DFT results

* rhombohedral magnesium carbodiimide [R-3m], start: r²SCAN: GW (G₀W₀@r²SCAN) computed band gap 6.75 eV
* orthorhombic Ag3AuGa intermetallic [Pnma]: DFT-r2SCAN computed band gap 0.00 eV
* monoclinic Zr8CN2 [C2/m]: DFT-HSE06 computed band gap 0.00 eV
* monoclinic Au2Ga2Te3Se [C2]: DFT-HSE06 computed band gap 0.24 eV
* monoclinic TbSnO3Cl [C2/m]: DFT-HSE06 (remark: 4f levels left out) computed band gap 4.92 eV
* orthorhombic strontium tellurate [Pbcn]: DFT-HSE06 computed band gap 4.32 eV
* Cd7Zn8SnSe8S8 [P1]: an optimally tuned hybrid with spin-orbit coupling computed band gap 1.65 eV
* SrAg2SiS4 [I222]: evGW0 computed band gap 2.02 eV; vs expt.: SrAg2SiS4 (tetragonal, I-42m): band gap = 2.08 eV
* hafnon (hafnium(IV) silicate): DFT-r2SCAN computed band gap 6.00 eV; vs expt.: HfSiO4 (amorphous): band gap = 6.0 eV
* AgIn7Te4Se16 [I-4]: DFT-HSE06 computed band gap 0.00 eV
* orthorhombic Ba2OBr2 [Ibam]: DFT-HSE06 computed band gap 4.62 eV
* monoclinic ScIn31Te32S16 [Cm]: HSEsol computed band gap 1.87 eV